{"compound": "La(CN2)Cl", "space_group": "P21/m", "system": "Zr on La's site", "method": "r2SCAN with HSE06 band edges", "unpaired electrons (charge +1)": 0.00, "unpaired electrons (charge 0)": 1, "unpaired electrons (charge -1)": 0.00, "unpaired electrons (charge -3)": 0.00}
{"compound": "CaSb10O10S6", "space_group": "C2/c", "system": "(10-1) surface, ending in Sb over S", "method": "DFT-r2SCAN", "surface energy [J/m²]": 0.35}